Computed values

Q: What does r2SCAN on r2SCAN+rVV10 geometries give for a surface Mo atom (bonded to 10 Mo, and to Cl and Hf of the adsorbate; level with the adsorbate-free surface's top heavy atom; one of 2 alike) beside intact adsorbed HfCp2Cl2 on bare Mo(110) (coverage 0.89 per nm²) (remark: at best metastable, as a reacted form is lower)?
A: The Bader charge of Mo (ground state) is 0.03 e and the Bader charge of Mo (with the core hole, counting its charge) is -0.42 e.